{"formula": "bare Cu(111) slab", "case": "reaction [C4H9S]* + Hf(NEtMe)4 → NEtMe* + [C4H9S]Hf(NEtMe)3* (Hf(NEtMe)4 = tetrakis(ethylmethylamido)hafnium) at a full inhibitor layer of butanethiol (bound by BuSH → C4H9S* + ½ H2; 6.1 per nm²), 1.48 nm² supercell, gas pressure 10 Pa", "xc": "transition-state theory on rev-vdW-DF2//r2SCAN+rVV10", "remark": "not checked against measurements; a higher saddle may lie on the way; a product has no bond to the surface, and might desorb; a surface atom is drawn up, over an unknown barrier; an inhibitor lifts off the surface, over an unknown barrier; from a constrained structure, not a true saddle; the product can fall back, so it assumes a further step that takes 1 s; the separated products may be too high; with estimated vibrations", "lg(r_net / s⁻¹) per site, competing pathways excluded, T = 150 °C": -35.5, "lg(r_net / s⁻¹) per site, competing pathways excluded, T = 250 °C": -31.9, "lg(r_net / s⁻¹) per site, competing pathways excluded, T = 350 °C": -29.4}